At the r²SCAN level, CsRbAuAs in Ama2, #40 shows a volume of 35.2 Å³/atom.

According to SevenNet-0 (machine-learned potential), YSc₃Pd₄ in P4/mmm, #123 has a volume of 19.2 Å³/atom.

According to r²SCAN, RhNi2Al3 in P-3m1 has a volume of 12.3 Å³/atom.

According to HSE06, Na₂CuPS₄ in I4̄, #82 has a volume of 21.4 Å³/atom.